First-principles data

An In atom (bonded to 6 O; 2.68 Å from the defect) at interstitial H (charge -1; as a hydroxyl; nearest metals Zn at 2.2 Å, Zn at 2.3 Å, Ga at 2.4 Å, In at 2.7 Å and In at 3.0 Å) in amorphous InGaZnO4 was studied in r2SCAN meta-GGA (remark: not checked against measurements; a learned potential made the glass; it may ionize in a larger cell; metals trap two of the electrons, and in HSE06 such forms are almost never as stable as charge +1; includes a lasting rearrangement of the glass; without the cell's charged background, about 0.2 eV higher per unit of positive charge; with the core hole its sign may differ), where its initial-state indium 1s core-electron binding energy minus its mean value in the film without defects equals 0.18 eV and its In 1s binding energy shift in the initial-state approximation, relative to the same atom without the defect equals -0.17 eV.